DFT results

[PBE+U] MgMn3Ge2O8 (C2/m): lattice parameter a = 10.69 Å, lattice constant b = 6.234 Å, length of lattice vector c = 5.216 Å, interaxial angle β in the conventional cell = 90.20 °